When FeO (iron(II) oxide) (C2/c) is calculated with PBE0, the net moment is 0.00 μB/atom.
We ran r2SCAN on LiN₂Tc (I4̄2d) and found that its net moment is 0.00 μB/atom.
We ran r2SCAN on AlCoO₈V₂ (Cm) and found that its net moment is 0.00 μB/atom.
We ran r2SCAN on ZnSnS2 (Pbca) and found that its net moment is 0.00 μB/atom.
We ran r2SCAN+rVV10 on KPd₂Se₃ (R3̄m) and found that its net moment is 0.00 μB/atom.
We ran r2SCAN+D4 on AlC₂LiN₄ (Pnnm) and found that its net moment is 0.00 μB/atom.
We ran r2SCAN+rVV10 on KSeO₂F (potassium fluoroselenite) (P2₁/m) and found that its net moment is 0.00 μB/atom.
When Ca₂Cl₅Cu (C2/m) is calculated with r2SCAN+rVV10, the net moment is 0.00 μB/atom.
When CaTe₃ (P3̄m1) is calculated with r2SCAN+rVV10, the net moment is 0.00 μB/atom.
When BiHMgSr (R3̄m) is calculated with PBEsol, the net moment is 0.00 μB/atom.
When H₂NaNbO₄ (Fdd2) is calculated with PBEsol, the net moment is 0.00 μB/atom.
We ran r2SCAN on B₂Co₂Gd (I4/mmm) (remark: the magnetic order is undecided) and found that its net moment is 1.42 μB/atom. In experiments on it, the saturation moment per atom is 1.4 μB (single crystal).
When Br₃GeIRb₂ (Cm) is calculated with r2SCAN, the net moment is 0.00 μB/atom.
We ran r2SCAN+rVV10 on ordered CuGaTe₁.₅S₀.₅ (Pc) and found that its net moment is 0.00 μB/atom.
When CsP₂Pt₃Ru (P4/nmm) is calculated with r2SCAN, the net moment is 0.00 μB/atom.
We ran r2SCAN on BaNa₂OS₄U (P4/mmm) and found that its net moment is 0.00 μB/atom.
When trirutile-type F₆LiV₂ is calculated with r2SCAN+U, the net moment is 0.56 μB/atom.
We ran r2SCAN on beta-HfMo2O8 (C2/c) and found that its net moment is 0.00 μB/atom.
When GaOs₃U₂ (P6₃/mmc) is calculated with r2SCAN, the net moment is 0.43 μB/atom.
When ThSbAs (I4/mmm) is calculated with r2SCAN, the net moment is 0.00 μB/atom.
We ran r2SCAN+rVV10 on LiZnP (P63mc) and found that its net moment is 0.00 μB/atom.
When SmVO4 (I41/amd) is calculated with r2SCAN (remark: 4f moments left out), the net moment is 0.00 μB/atom.
We ran r2SCAN+rVV10 on Pb3Te2I2 (R-3m) and found that its net moment is 0.00 μB/atom.
We ran r2SCAN on B₄TaTi (P6/mmm) and found that its net moment is 0.00 μB/atom.
When AlB2-type MnB2 (P6/mmm) is calculated with r2SCAN, the net moment is 0.00 μB/atom. Experiment gives MnB2 (P6/mmm) a saturation moment per atom of 0.0833 μB (AlB2 type, bulk magnetic measurements).
When AuLaO₂ (R3̄m) is calculated with r2SCAN, the net moment is 0.00 μB/atom.
When LiO₉ReV₂ (P2) is calculated with r2SCAN, the net moment is 0.00 μB/atom.
When InTeCl (indium telluride chloride) (Pmmn) is calculated with PBE, the net moment is 0.00 μB/atom.
We ran r2SCAN+rVV10 on Mn₄NiS₅ (I4/m) and found that its net moment is 0.00 μB/atom.
We ran r2SCAN on Mg₃O₆W (R3) and found that its net moment is 0.00 μB/atom.
We ran r2SCAN+rVV10 on ordered SiNI₀.₅Cl₀.₅ (P2₁) and found that its net moment is 0.00 μB/atom.
When Li4CaSn4Te7 (P21/m) is calculated with r2SCAN, the net moment is 0.00 μB/atom.